optB88-vdW//rev-vdW-DF2 predicts that the reaction CH3C(O)2CHC(CH3)O* → CH3C(CH)O* + CH3C(O)O* on Ru(0001) (remark: the same calculation in rev-vdW-DF2 missed its lab check) has an activation barrier from the adsorbed reactant of 0.28 eV.
optB88-vdW//rev-vdW-DF2 predicts that the dissociation of adsorbed N2H4 into adsorbed NH2NH and H on Mo(110) with 1.7 preadsorbed Cp ligands per nm² (slab area 1.75 × 10⁻¹⁴ cm² per cell) (remark: the same calculation in rev-vdW-DF2 missed its lab check on clean surfaces' barriers) has an activation barrier from the adsorbed reactant of 0.51 eV and a reverse activation barrier from the separately adsorbed products of 1.80 eV.